Calculated properties

K2Sr3La2O7 (Immm) / DFT (PBEsol) / longest O–X distance (X = first-shell neighbor): 2.838 angstrom
CdBe3Te4 (P-43m) / DFT (PBEsol) / G_VRH: 28.12 GPa / isotropic Young's modulus in the Voigt–Reuss–Hill (VRH) scheme: 72.01 GPa / elastic stiffness constant C11: 82.09 GPa / elastic stiffness constant C12: 40.91 GPa / elastic stiffness constant C44: 34.65 GPa